Computed values

At the DFT-HSE06 level, the La-O pair (La_Al–O_i) in α-alumina (charge-state-specific ground-state geometry) (remark: not checked against measurements) shows a relaxation volume (charge +1, Fermi level at the valence band top) of 27.0 Å³ and a relaxation volume (charge +1, Fermi level at the conduction band bottom) of 35.2 Å³.
According to HSEsol, the Ge-Li pair (Ge_Ga–Li_Ga) in GaN (gallium nitride) (charge-state-specific ground-state geometry) (remark: not checked against measurements) has a relaxation volume (charge -1, Fermi level at the valence band top) of -0.4 Å³, a relaxation volume (charge -1, Fermi level at the conduction band bottom) of -6.3 Å³, a slope of the formation energy with tensile biaxial strain in the (001) plane (charge -1, Fermi level at the valence band top) of 30 meV/%, a slope of the formation energy with tensile strain under uniaxial stress along [100] (charge -1, Fermi level at the valence band top, minimum over orientations) of 9 meV/% and a slope of the formation energy with tensile strain under uniaxial stress along [100] (charge -1, Fermi level at the valence band top, maximum over orientations) of 11 meV/%.
According to DD-r2SCAN, the Ga-N pair (Ga_Zr–N_O) in m-zirconia (charge-state-specific ground-state geometry) (remark: not checked against measurements) has a relaxation volume (charge +3, Fermi level at the valence band top) of 3.7 Å³ and a relaxation volume (charge +3, Fermi level at the conduction band bottom) of 4.6 Å³.
According to DD-r2SCAN, a substitutional Cr impurity at the Sn site in rutile tin dioxide in P42/mnm, no. 136 (charge-state-specific ground-state geometry) (remark: not checked against measurements) has a relaxation volume (charge 0) of -8.0 Å³.